Computed values

We ran PBEsol ΔSCF on r²SCAN+rVV10 geometries on a surface Al atom (bonded to 9 Al, and to O of the adsorbate; 0.2 Å above the adsorbate-free surface's top heavy atom) beside the adsorbed product of the step AlMe2(OiPr) → AlMe(OiPr)* + Me* on bare Al(111) (coverage 0.91 per nm²) (remark: its lab check passed, but had no case like this; the product may have lower forms) and found that its BE(Al 2p3/2) relative to the Fermi edge with single-line experimental calibration is 73.15 eV and its Al 2p3/2 core-level shift with respect to the substrate line is 0.51 eV.

We ran HSE06 ΔSCF on r²SCAN+rVV10 geometries on an Al atom (bonded to 3 C, and to F of the surface) of intact adsorbed AlMe3 on F/Si(100)-(2×1) (1 ML, one F per dimer atom) (coverage 0.85 per nm²) (remark: its lab check passed, but had no case like this; its calibration, in a metal, may not carry over; at best metastable, as a reacted form is lower) and found that its Al 2p3/2 binding energy (referenced to the vacuum level of the adsorbate-free surface, calibrated to one measured line) is 78.04 eV.

We ran PBEsol ΔSCF on r²SCAN+rVV10 geometries on an Al atom (bonded to 3 C, and to O of the surface) of intact adsorbed Al(tBu)3 on hydroxylated α-cristobalite SiO2(101) (single silanols, 4.9 OH/nm²) (coverage 0.61 per nm²) (remark: its lab check passed, but had no case like this; its calibration, in a metal, may not carry over) and found that its Al 2p3/2 binding energy (referenced to the vacuum level of the adsorbate-free surface, calibrated to one measured line) is 77.53 eV.

We ran HSE06 ΔSCF on r²SCAN+rVV10 geometries on an Al atom (in C4H10AlO; bonded to O and C, and to 2 O of the surface) of reacted AlMe2(OiPr) (split into C4H10AlO (on Hf and O) and CH3 (on Hf)) on bare monoclinic HfO2(001) (coverage 0.95 per nm²) (remark: its lab check passed, but had no case like this; the surface is metastable, as it has a lower form; its calibration, in a metal, may not carry over; other products may be lower) and found that its Al 2p3/2 binding energy (referenced to the vacuum level of the adsorbate-free surface, calibrated to one measured line) is 79.18 eV.

When an Al atom (bonded to 3 Cl, and to Ge of the surface) of intact adsorbed AlCl3 on clean Si0.5Ge0.5(100)-p(2×2) with buckled dimers (coverage 0.82 per nm²) is calculated with PBEsol ΔSCF on r²SCAN+rVV10 geometries (remark: its lab check passed, but had no case like this; one random arrangement of the alloy; its calibration, in a metal, may not carry over), the Al 2p3/2 binding energy (referenced to the vacuum level of the adsorbate-free surface, calibrated to one measured line) is 79.16 eV.

We ran RPBE ΔSCF on r²SCAN+rVV10 geometries on an Al atom (bonded to H and 2 C, and to 2 Ru of the surface) of intact adsorbed AlHMe2 on Ru(0001), with a full layer of H in fcc hollows (coverage 0.99 per nm²) (remark: its lab check passed, but had no case like this; its calibration, in a metal, may not carry over; a bond of the surface opens) and found that its BE(Al 2p3/2) relative to the Fermi edge with single-line experimental calibration is 72.51 eV.

We ran PBEsol ΔSCF on r²SCAN+rVV10 geometries on a surface Al atom (bonded to 3 N, and to C of the adsorbate; 1.7 Å below the adsorbate-free surface's top heavy atom) beside intact adsorbed AlMe2Cl on AlN(0001), with three F for every four top Al atoms (coverage 1.00 per nm²) (remark: its lab check passed, but had no case like this; the slab has an unscreened polarization field; the slab's own field lowers the top's lines by roughly 0.55 eV against the substrate's; its calibration, in a metal, may not carry over; at best metastable, as a reacted form is lower; a bond of the surface opens) and found that its Al 2p3/2 binding energy (referenced to the vacuum level of the adsorbate-free surface, calibrated to one measured line) is 79.90 eV.

We ran r²SCAN ΔSCF on r²SCAN+rVV10 geometries on an Al atom (bonded to 3 N of the surface) of reacted AlEt3 (split into Al (on N) and 3 × C2H5 (on Si)) on pristine β-Si3N4(0001) (coverage 0.67 per nm²) (remark: its lab check passed, but had no case like this; the surface is metastable, as it has a lower form; its calibration, in a metal, may not carry over; other products may be lower) and found that its Al 2p3/2 binding energy (referenced to the vacuum level of the adsorbate-free surface, calibrated to one measured line) is 80.29 eV.

When a surface Al atom (bonded to 5 O, and to O of the adsorbate; 1.6 Å below the adsorbate-free surface's top heavy atom; one of 2 alike) beside reacted acetylacetone (enol) (split into C5H7O2 (on Al) and H (on O)) on hydroxylated α-Al2O3(1-102), with 4.1 terminal OH and 4.1 bridging OH per nm² (coverage 0.82 per nm²) is calculated with PBEsol ΔSCF on r²SCAN+rVV10 geometries (remark: its calibration, in a metal, may not carry over; other products may be lower), the Al 2p3/2 binding energy (referenced to the vacuum level of the adsorbate-free surface, calibrated to one measured line) is 79.18 eV.

When an Al atom (in C2H6Al; bonded to 2 C, and to 2 Si and 2 Ti of the surface) of reacted AlHMe2 (split into C2H6Al (on Si and Ti) and H (on Si and Ti)) on bare C54-TiSi2(001) (coverage 0.64 per nm²) is calculated with PBEsol ΔSCF on r²SCAN+rVV10 geometries (remark: its lab check passed, but had no case like this; the thin slab distorts; the surface is metastable, as it has a lower form; its calibration, in a metal, may not carry over; other products may be lower), the BE(Al 2p3/2) relative to the Fermi edge with single-line experimental calibration is 72.62 eV.